Computed values

Al3PAsSb (P3m1) was studied in HSE06, where its theoretical minimum direct band gap equals 1.400 eV.
Within HSE06+D3(BJ), ordered Hf0.5Ti0.5SeTe (P-3m1, no. 164) (ε = +1.5% along [11-20], all other strain components zero) is found to have a theoretical energy gap of 0.00 eV.
Within AM05, Li2ScGaTe4 (I-4, no. 82) is found to have a volume of 32.3 A^3/atom.
RuAl7 (P-1, no. 2) was studied in PBEsol, where its lowest Γ-point phonon frequency excluding acoustic modes (imaginary reported as negative) equals 125.0 cm-1, its e-ph coupling constant equals 0.745 and its mean free path of electrons at 300 K equals 4.294 nm.
Ni5AuSn6 (R-3, no. 148) was studied in r2SCAN, where its ρ equals 9.304 g cm⁻³, its mean nearest-neighbour distance equals 2.553 Å, its lattice parameter a equals 6.965 Å, its unit cell dimension c equals 15.33 Å, its mean interatomic distance between gold and its 8 nearest neighbouring atoms equals 2.732 Å and its mean interatomic distance between nickel and its 8 nearest neighbouring atoms equals 2.607 Å.
Within BEEF-vdW, ordered Hf0.25Zr0.75IrAs (P-43m, no. 215) is found to have a volume of 19.5 A^3/atom.
Within PET-OMat-S (machine-learned potential), ordered LiGeAs0.75P0.25 (R3m, no. 160) is found to have a bulk elastic modulus of 33 GPa.
Ba3In2O6 (I4/mmm, no. 139) (uniaxial strain ∥ [110]: -1%) was studied in PBEsol, where its static εr equals 27.4.
CoSi (C2/m, no. 12) was studied in r2SCAN, where its ρ equals 6.064 g cm⁻³, its mean nearest-neighbour distance equals 2.256 Å, its lattice parameter a equals 6.469 Å, its unit-cell parameter b equals 3.733 Å, its unit cell dimension c equals 4.498 Å and its conventional unit cell angle β equals 118.7 degrees. In the lab, CoSi (P213) shows a density of 6.58 g/cm³.
Within r2SCAN, ordered Al0.5In0.5GaS2Se (P1, no. 1) (remark: without LO-TO splitting) is found to have an ω_max(Γ) of 430 cm-1.
Pb3CdSnS5 (R3m, no. 160) (ε = +1% along [0001], all other strain components zero) was studied in PET-OMat-S (machine-learned potential) (remark: without LO-TO splitting), where its ω_max(Γ) equals 239 cm-1.
Within r2SCAN, LiAgSr2As2 (P-4m2, no. 115) is found to have an energy of mixing ΔE_mix (reference states: LiSrAs and AgSrAs, both in space group P4/nmm) of -15.59 meV per atom.
CoPdB2 (Amm2, no. 38) was studied in revTPSS, where its N(E) within ~0.2 eV of EF equals 0.510 states/eV per atom and its avg. Fermi velocity vF equals 3.485 10⁵ m/s.
Cs2CoF6 (Fm-3m, no. 225) was studied in PBEsol+SOC, where its N(E) within ~0.4 eV of EF equals 0.482 states/eV per atom, its max. atomic spin moment ms equals 0.799 Bohr magnetons and its maximum magnitude of the site-projected orbital moment equals 0.204 Bohr magnetons.
Within optB88-vdW, W3Te5Se (Cm, no. 8) is found to have a volume of 26.4 A^3/atom.
Fe7NiN2 (I4/mmm, no. 139) was studied in PBEsol (remark: doubtful: two programs disagree under PBEsol), where its spin polarization near EF equals -12.96 %.
Within PBEsol, GePb2Te3 (P-3m1, no. 164) is found to have an orientationally averaged effective hole mass (harmonic average) of 0.088 m_0, an arithmetic mean of the Voigt and Reuss shear moduli of 32.06 GPa, a Hill-averaged Young's modulus of 78.68 GPa, an elastic modulus C11 of 88.08 GPa and an elastic modulus C12 of 18.05 GPa.
BaSr2CoSi2O8 (P-3m1, no. 164) was studied in HSE06, where its net magnetization equals 0.21 μ_B/atom.
GaN (under biaxial strain of +2% in the (11-20) plane) was studied in DD-r²SCANH, where its theoretical minimum direct band gap equals 3.286 eV. Measurements on unstrained GaN (P63mc) find a band gap of 3.5 eV (bulk).
Within LC-ωPBE, Pb4SnSe3Te2 (R3m) is found to have a volume of 30.4 A^3/atom.
Within PBEsol, WV3N4 (P3m1, no. 156) is found to have a volume of 10.7 A^3/atom.
TiAu3 (Pm-3m, no. 221) was studied in MACE-MPA-0 (machine-learned potential), where its arithmetic mean of the Voigt and Reuss shear moduli equals 22.15 GPa, its Hill-averaged Young's modulus equals 62.95 GPa, its elastic modulus C11 equals 149.8 GPa, its elastic modulus C12 equals 124.3 GPa, its elastic modulus C44 equals 32.03 GPa and its Poisson's ratio from the Hill-averaged bulk and shear moduli equals 0.421.
B2AsSb (R3m, no. 160) was studied in SOGGA, where its theoretical minimum direct band gap equals 1.421 eV.
CaOCl (C2/m, no. 12) was studied in r2SCAN, where its lowest Γ-point phonon frequency excluding acoustic modes (imaginary reported as negative) equals 83.34 cm-1, its average lattice thermal conductivity at 300 K equals 3.836 W/mK and its average lattice thermal conductivity of the isotopically pure crystal at 300 K equals 3.869 W/mK.
ordered Ba0.5Ca0.5As (P-6m2, no. 187) was studied in OFR2 (remark: doubtful: the gap is so narrow that the bands may be crossed or inverted), where its theoretical energy gap equals 0.08 eV.
MgTiRhAl (F-43m, no. 216) was studied in PBEsol, where its elastic modulus C44 equals 103.8 GPa, its Poisson's ratio from the Hill-averaged bulk and shear moduli equals 0.300, its polycrystalline longitudinal elastic wave velocity vl equals 6.334 km/s, its isotropic aggregate VS equals 3.385 km/s and its Debye temperature (elastic) equals 457.1 K.
Within r2SCAN, ordered Ba0.25Sr0.25Ca0.5AuAg (C2/m, no. 12) is found to have a volume of 25.0 A^3/atom.
Al2NP (P3m1, no. 156) was studied in r²SCAN+D3(BJ) (remark: doubtful: it includes the strain energy of another functional's geometry), where its enthalpy of formation equals -0.84 eV/atom.
Within PBEsol, Mg4PdAl (I422, no. 97) is found to have a lowest Γ-point phonon frequency excluding acoustic modes (imaginary reported as negative) of 114.8 cm-1.
Sr4As2HBr (R-3m, no. 166) was studied in rSCAN, where its volume equals 30.3 A^3/atom.
Within PBEsol, hexagonal Ga2S3 (under biaxial strain of +2% in the (11-20) plane, other dimensions fixed) is found to have a static εr of 10.3. As measured, unstrained Ga2S3 (γ, F-43m) has a static permittivity of 7.5 (298 K, infrared reflectivity).
La2PdCu (Amm2, no. 38) was studied in r2SCAN, where its intrinsic resistivity at 300 K equals 59.7 μΩ cm.